Compound, Symmetry, System, Method, Remark, Result, experiment
orthorhombic Hf₃MnN, Cmcm, "double counting: fixed, kelvin: 600", "r²SCAN+DMFT at 600 K with a fixed double counting, paramagnetic", -, energy gap from paramagnetic DMFT 0.0 eV; maximum instantaneous local moment along a single axis (DMFT) 2.23 μ_B, -
cubic Co₂₁Ga₂B₆, Fm-3m, "double counting: fixed, bands: r2scan, kelvin: 300", "r²SCAN+DMFT at 300 K with a fixed double counting, paramagnetic", -, energy gap from paramagnetic DMFT 0.0 eV; largest long-lived local moment along one axis in paramagnetic DMFT 0.26 μ_B; maximum instantaneous local moment along a single axis (DMFT) 1.55 μ_B, -
ZrCoSi, Pnma, "double counting: fixed, kelvin: 600", "r²SCAN+DMFT at 600 K with a fixed double counting, paramagnetic", -, energy gap from paramagnetic DMFT 0.0 eV; largest long-lived local moment along one axis in paramagnetic DMFT 0.16 μ_B, -
cubic Laves phase TaCo₂, -, -, "PBEsol+DMFT at 600 K with a fixed double counting, paramagnetic", -, energy gap from paramagnetic DMFT 0.0 eV; DMFT mass enhancement 1.39; Sommerfeld parameter γ per f.u. in dynamical mean-field theory (DMFT) 19.4 mJ/(mol K²); maximum instantaneous local moment along a single axis (DMFT) 1.50 μ_B; largest long-lived local moment along one axis in paramagnetic DMFT 0.28 μ_B, -
tetragonal dinickel nitride, P4/mmm, -, "PBEsol+DMFT at 600 K with a fixed double counting, paramagnetic", -, energy gap from paramagnetic DMFT 0.0 eV; DMFT mass enhancement 1.47; Sommerfeld parameter γ per f.u. in dynamical mean-field theory (DMFT) 8.1 mJ/(mol K²); maximum instantaneous local moment along a single axis (DMFT) 1.10 μ_B; largest long-lived local moment along one axis in paramagnetic DMFT 0.17 μ_B, -
orthorhombic VCo₂B₄, Immm, -, "r²SCAN+DMFT at 600 K with a fixed double counting, paramagnetic", -, energy gap from paramagnetic DMFT 0.0 eV; DMFT mass enhancement 1.24; DMFT local moment μ_loc (instantaneous) 1.736 μ_B; long-time local moment from DMFT 0.08 μ_B, -
hexagonal Sc₆Co₂Ge, P-62m, "double counting: fixed, bands: pbesol, kelvin: 600", "PBEsol+DMFT at 600 K with a fixed double counting, paramagnetic", -, energy gap from paramagnetic DMFT 0.0 eV; DMFT mass enhancement 1.20; Sommerfeld parameter γ per f.u. in dynamical mean-field theory (DMFT) 43.0 mJ/(mol K²); largest long-lived local moment along one axis in paramagnetic DMFT 0.30 μ_B; maximum instantaneous local moment along a single axis (DMFT) 1.48 μ_B, -
tetragonal MnGaGe, P4/nmm, "double counting: fixed, kelvin: 600", "r²SCAN+DMFT at 600 K with a fixed double counting, paramagnetic", -, energy gap from paramagnetic DMFT 0.0 eV, -
tau-boride Ta₂Co₂₁B₆, -, -, "PBEsol+DMFT at 600 K with a fixed double counting, paramagnetic", -, energy gap from paramagnetic DMFT 0.0 eV; DMFT mass enhancement 1.82; Sommerfeld parameter γ per f.u. in dynamical mean-field theory (DMFT) 237.2 mJ/(mol K²); maximum instantaneous local moment along a single axis (DMFT) 1.65 μ_B; largest long-lived local moment along one axis in paramagnetic DMFT 0.74 μ_B, -
tetragonal CaMnGe, P4/nmm, -, "PBEsol+DMFT at 600 K with a fixed double counting, paramagnetic", -, energy gap from paramagnetic DMFT 0.0 eV; maximum instantaneous local moment along a single axis (DMFT) 3.67 μ_B; largest long-lived local moment along one axis in paramagnetic DMFT 3.52 μ_B, -
MnFe2Co, Fm-3m, "double counting: fixed, bands: pbesol, kelvin: 600", "PBEsol+DMFT at 600 K with a fixed double counting, paramagnetic", -, energy gap from paramagnetic DMFT 0.0 eV; largest long-lived local moment along one axis in paramagnetic DMFT 2.74 μ_B; maximum instantaneous local moment along a single axis (DMFT) 3.17 μ_B, -
rhombohedral Ca₃RuO₆, R-3, "double counting: following, kelvin: 600", "r²SCAN+DMFT at 600 K, paramagnetic", -, energy gap from paramagnetic DMFT 0.0 eV; largest long-lived local moment along one axis in paramagnetic DMFT 2.02 μ_B; maximum instantaneous local moment along a single axis (DMFT) 2.42 μ_B, -
skutterudite CeRu₄P₁₂, -, -, "r²SCAN+DMFT at 600 K with a fixed double counting and no 4f levels on trivalent Ce, paramagnetic", -, energy gap from paramagnetic DMFT 0.0 eV; DMFT local moment μ_loc (instantaneous) 1.35 μ_B; DMFT mass enhancement 1.02, "optical gap = 0.2 eV (filled skutterudite, optical)"
monoclinic GaRuO₄, P2₁/c, "double counting: fixed, bands: r2scan, kelvin: 600", "r²SCAN+DMFT at 600 K with a fixed double counting, paramagnetic", -, energy gap from paramagnetic DMFT 0.0 eV; largest long-lived local moment along one axis in paramagnetic DMFT 1.23 μ_B; maximum instantaneous local moment along a single axis (DMFT) 1.99 μ_B, -
orthorhombic TmNiSn, Pnma, -, "r²SCAN+DMFT at 600 K with a fixed double counting, paramagnetic", 4f levels left out; 4f moments left out, energy gap from paramagnetic DMFT 0.0 eV; DMFT mass enhancement 1.10; Sommerfeld parameter γ per f.u. in dynamical mean-field theory (DMFT) 4.1 mJ/(mol K²); maximum instantaneous local moment along a single axis (DMFT) 0.98 μ_B; largest long-lived local moment along one axis in paramagnetic DMFT 0.00 μ_B, -
tetragonal Ti₂NbZn, P4/mmm, "double counting: fixed, bands: r2scan, kelvin: 600", "r²SCAN+DMFT at 600 K with a fixed double counting, paramagnetic", -, energy gap from paramagnetic DMFT 0.0 eV; DMFT mass enhancement 1.14, -